Computed values

DFT (r2SCAN) run on TaCr2B4P (space group No. 187) finished: largest atomic moment = 1.96 μB, magnetisation = 0.00 T, size of the spin polarisation at Fermi level = 0.0 %, lead of parallel spins over the best other order = -50 meV per magnetic atom